First-principles data

α-cristobalite SiO2(101) with a surface Si-H density of 4.9 nm⁻², aniline adsorbed, surface cell area 1.63 nm², p = 10 Pa by transition-state theory on r2SCAN+rVV10 (remark: not checked against measurements) -> base-10 logarithm of the equilibrium fractional coverage of the intact adsorbate at 250 °C, without reactions -8.9
clean Ru(0001), (1,3-cyclohexadiene)(p-cymene)ruthenium adsorbed on a full inhibitor layer of butanethiol (bound by BuSH → C4H9S* + ½ H2; 5.7 per nm²), less one molecule per cell,, surface cell area 1.57 nm², p = 10 Pa by transition-state theory on optB88-vdW//r2SCAN+rVV10 (remark: not checked against measurements; with estimated vibrations) -> base-10 logarithm of the equilibrium fractional coverage of the intact adsorbate at 250 °C, without reactions -5.5
Si(100)-(2×1), with one H on each dimer atom, bis(ethylcyclopentadienyl)ruthenium adsorbed on a full inhibitor layer of butylphosphonic acid (bound by BuPO3H2 + H* → PC4H10O3* + H2; 5.1 per nm²), less one molecule per cell,, 1.18 nm² cell, gas at 10 Pa by transition-state theory on r2SCAN+rVV10 (remark: not checked against measurements; with estimated vibrations) -> base-10 logarithm of the equilibrium fractional coverage of the intact adsorbate at 250 °C, without reactions -7.8
clean Cu(111), HfCl4 adsorbed on a full inhibitor layer of (dimethylamino)dimethyl(octyl)silane (bound by SiMe2(nOct)(NMe2) → SiC12H28N* + ½ H2; 1.3 per nm²), surface cell area 1.48 nm², p = 10 Pa by transition-state theory on optB88-vdW//r2SCAN+rVV10 (remark: not checked against measurements; with estimated vibrations) -> base-10 logarithm of the equilibrium fractional coverage of the intact adsorbate at 250 °C, without reactions -8.1
a-Al2O3 slab with 7.2 surface OH per nm², WCl5 adsorbed on a full inhibitor layer of aniline (bound by aniline + OH* → C6H6N* + H2O; 4.5 per nm²), less one molecule per cell,, surface cell area 1.11 nm², p = 10 Pa by transition-state theory on HSE06-D3(BJ)//r2SCAN+rVV10 (remark: not checked against measurements; one patch of a glass that a learned potential made; the slab has a lower form; with estimated vibrations) -> base-10 logarithm of the equilibrium fractional coverage of the intact adsorbate at 400 °C, without reactions -7.7
amorphous HfO2 with 6.7 OH per nm², H2O adsorbed on a full inhibitor layer of trichloro(propyl)silane (bound by Si(nPr)Cl3 + H* → SiC3H7Cl2* + HCl; 2.5 per nm²), 1.19 nm² cell, gas at 10 Pa by transition-state theory on r2SCAN+rVV10 (remark: this method missed its lab check on layers' densities and losses; one patch of a glass that a learned potential made) -> base-10 logarithm of the equilibrium fractional coverage of the intact adsorbate at 250 °C, without reactions -4.4
amorphous Si3N4 with 4.3×10¹⁴ cm⁻² NH2 and 4.3×10¹⁴ cm⁻² NH, (cyclopentadienyl)tris(dimethylamido)hafnium adsorbed on a full inhibitor layer of butyltrihydroxysilane (bound by Si(nBu)(OH)3 + NH2* → SiC4H11O3* + NH3; 3.4 per nm²), less one molecule per cell,, surface cell area 1.16 nm², p = 10 Pa by transition-state theory on rev-vdW-DF2//r2SCAN+rVV10 (remark: not checked against measurements; one patch of a glass that a learned potential made; the reference layer relaxed to a lower form; the slab has a lower form; with estimated vibrations) -> base-10 logarithm of the equilibrium fractional coverage of the intact adsorbate at 250 °C, without reactions -5.3
bare W(110), HfI4 adsorbed on a full inhibitor layer of butylphosphonic acid (bound by BuPO3H2 → PC4H10O3* + ½ H2; 5.4 per nm²), less one molecule per cell,, 1.48 nm² cell, gas at 10 Pa by transition-state theory on rev-vdW-DF2//r2SCAN+rVV10 (remark: not checked against measurements; the reference layer relaxed to a lower form; with estimated vibrations) -> base-10 logarithm of the equilibrium fractional coverage of the intact adsorbate at 250 °C, without reactions -9.5
clean Mo(110), bis(cyclopentadienyl)dihydridomolybdenum adsorbed on a full inhibitor layer of (dimethylamino)trimethylsilane (bound by SiMe3(NMe2) → SiC5H14N* + ½ H2; 2.0 per nm²), less one molecule per cell,, surface cell area 1.54 nm², p = 10 Pa by transition-state theory on r2SCAN+rVV10 (remark: not checked against measurements; with estimated vibrations) -> base-10 logarithm of the equilibrium fractional coverage of the intact adsorbate at 250 °C, without reactions 0.0